Simulation summary

Q: What does r2SCAN+U+rVV10 give for RbKFe2I8 (C2/m)?
A: The minimum Fe–I interatomic distance is 2.54 Å, the minimum K–I interatomic distance is 3.52 Å and the minimum Rb–I interatomic distance is 3.66 Å.